Computed values

r²SCAN molecular dynamics predicts that the recoil ejection of Ti from the surface of (100) surface of TiN, initially bare, where 5.6 N per nm² are each replaced by 2 O (kick along the outward normal to the Ti atom, which has 1 Ti-N and 4 Ti-O bonds to the surface and is outermost, 0.71 nm² cell at 0 K, one trajectory after a recoil of 14.67 eV) has an upward displacement of the Ti atom at 79.63 fs of 3.56 Å, an upward displacement of the Ti atom at 99.28 fs of 4.03 Å and an upward displacement of the Ti atom at 121.73 fs of 4.53 Å.